ωB97X-D3(BJ) gives gaseous GeHMe2Cl⁺ (doublet, cation of: chlorodimethylgermane) a Hirshfeld spin population on the terminal H atom bonded to the central Ge of 0.03, a minimum stockholder (Hirshfeld) spin population summed over the atoms of one methyl ligand of 0.05, a highest Hirshfeld spin population on one methyl ligand of 0.65 and a Hirshfeld atomic spin population of chlorine of 0.10.